Computed values

Formula & Space group & Case & Theory & Remark & Result \\
\hline
Nb$_2$Mo$_2$O$_{11}$ (niobium molybdenum oxide) & No. 35 & - & r2SCAN+U & - & crystal density 4.31 g/cm^3; energy above the convex hull of competing phases 83 meV atom⁻¹; DOS(E$_F$) 0.13 per eV per atom \\
Na$_2$ZnSnSe$_4$ (sodium zinc tin selenide) & No. 121 & - & DD-r2SCANH with spin-orbit coupling & - & computed bandgap energy 2.84 eV \\
O12 Si5 Ti1 & No. 5 & (11$\bar{2}$) slab & r²SCAN & - & specific surface energy 1.39 J m-2 \\
LaBiTh$_2$O$_4$ (lanthanum bismuth thorium oxide) & No. 123 & - & HSE & - & E$_f$ -3.25 eV atom⁻¹ \\
CaVO3 & P-1 & - & r2SCAN+U & the magnetic order is undecided & maximum local magnetic moment 0.78 μ_B; saturation magnetization 0.20 T; energy gain of the FM state over the most stable alternative spin configuration 0.0 meV per magnetic atom \\
TiVO$_3$ (titanium vanadium oxide) & No. 12 & - & r2SCAN+U & - & volume per atom 10.9 Å3/atom \\
As1 Mg1 P1 Sn1 & No. 24 & - & r²SCAN & - & modulus of elasticity in shear 27 GPa; elastic modulus (E) 71 GPa \\
CuNbO$_3$ (copper niobium oxide) & No. 161 & - & Meep, on r2SCAN+U with the gap of HSE06 & - & WGP ER (λ = 193 nm) 34.7 dB; wire-grid polarizer transmittance at 193 nm 25 % \\
Ge2 Li1 Mn3 Te6 & No. 12 & (001) slab & r²SCAN & - & specific surface energy 0.31 J m-2 \\
alpha-Zn$_3$V$_2$O$_8$ & - & temperature: 300 & r²SCAN & - & κ$_L$ along c at 300 K (r2SCAN-BTE) 4.01 W/(m K) \\
V$_2$BeSi$_3$ (vanadium beryllium silicide) & No. 20 & spin-orbit: if heavy & anisotropic Eliashberg theory in r2SCAN & - & superconducting transition temperature from anisotropic Eliashberg theory in r2SCAN, including any correction for spin-orbit coupling 0.0 K \\
Ca1 Fe1 Ho6 Ni8 Sb8 & No. 216 & - & r²SCAN & 4f moments left out; the magnetic order is undecided & maximum local magnetic moment 3.43 μ_B; saturation magnetization 0.00 T; Fermi-level spin polarization magnitude 0.00 %; energy gain of the FM state over the most stable alternative spin configuration -3 meV per magnetic atom \\